Computed values

Formula  Space group  Case  Method  Remark  Surface energy γ [J/m2]
double perovskite La2ZnTiO6  -  (1 1 1)-oriented surface  GGA-PBEsol  -  1.04
AgZnGaTe3  I-42d  (106) surface  r²SCAN  -  0.33
Nb5Te4 (niobium telluride)  I4/m, tetragonal  (1 1 0)-oriented surface  r²SCAN  -  0.30
UTiNb2O10 (uranium titanium niobium oxide)  Fddd, orthorhombic  (0 0 1)-oriented surface  r²SCAN  -  0.45
Zr2V2C3 (zirconium vanadium carbide)  C2/m, monoclinic  (2 0 1)-oriented surface  r²SCAN  -  2.37
CdZn4Te5 (cadmium zinc telluride)  P3m1, trigonal  (11-21)-oriented surface  r²SCAN+rVV10  -  0.41
luzonite-type InGa3P4  -  (2 1 0)-oriented surface  r²SCAN+rVV10  may be polar  1.22
orthorhombic NiGe  Pnma  (111) surface, no spin  r²SCAN  -  1.43
AgMgGaTe3 (silver magnesium gallium telluride)  Cm, monoclinic  (5 1 -2)-oriented surface  r²SCAN+rVV10  -  0.41
HgZn3O4 (mercury zinc oxide)  Pmn21, orthorhombic  (2 3 0)-oriented surface  r²SCAN  -  0.88
Cu2ZnSiTeSe3  Cm, monoclinic  (2 2 -3)-oriented surface  r²SCAN  -  0.42
α-SrSiO3  -  (1 0 0)-oriented surface  r²SCAN  -  0.88
LuTiTaO6 (lutetium titanium tantalum oxide)  P21/c, monoclinic  (0 3 1)-oriented surface  r²SCAN  -  1.33
La4Zn2O (lanthanum zinc oxide)  I4/mmm, tetragonal  (0 0 1)-oriented surface  r²SCAN  -  0.76
ZnIrF6 (zinc iridium fluoride)  R-3, rhombohedral  (11-26)-oriented surface  r²SCAN  -  0.50
Ag2HgGeSeS3  Pmn21, orthorhombic  (1 1 0)-oriented surface  r²SCAN  -  0.20
PaV3O6 (protactinium vanadium oxide)  R3, rhombohedral  (0001)-oriented surface  r²SCAN  may be polar  1.45
CaAg2Te2 (calcium silver telluride)  P-3m1, trigonal  (10-13)-oriented surface  r²SCAN  -  0.33
PrAsO4  I41/a, tetragonal  (1 1 4)-oriented surface  r²SCAN  -  1.10
intermetallic Ti2Sn  P63/mmc, hexagonal  (10-12)-oriented surface  r²SCAN+rVV10  -  1.67
intermetallic MnBe3  P4/mmm, tetragonal  (1 1 1)-oriented surface  r²SCAN  -  2.51
Lu2Mo4O15 (lutetium molybdenum oxide)  P21/c, monoclinic  (0 1 1)-oriented surface  r²SCAN  -  0.54
ZrGa4C4  P-3m1  (0001) surface  r²SCAN  -  0.48
MoTeSe  P-3m1, trigonal  (0001)-oriented surface  r²SCAN+rVV10  -  0.19
MoMn3B4  Pm  (100) surface  r²SCAN  -  2.86
YCuSb2 (yttrium copper antimonide)  P4/nmm, tetragonal  (2 0 1)-oriented surface  r²SCAN  perhaps lowered by a distortion  0.83
Cu2Ta4O11 (copper tantalum oxide)  C2/c, monoclinic  (1 1 -1)-oriented surface  r²SCAN  -  1.15
Ti3Pd4  I4/mmm  (001) surface  r²SCAN  -  1.66
SmGd3Al4O12 (samarium gadolinium aluminum oxide)  Pm, monoclinic  (0 0 1)-oriented surface  r²SCAN  -  1.73
Tb6ErTe8 (terbium erbium telluride)  Fm-3m, cubic  (1 0 0)-oriented surface  r²SCAN  -  0.45
Al2WO6 (aluminum tungsten oxide)  P-31m, trigonal  (11-20)-oriented surface  r²SCAN  -  1.48
SrAg8Al4  I4/mmm  (110) surface  r²SCAN  -  1.01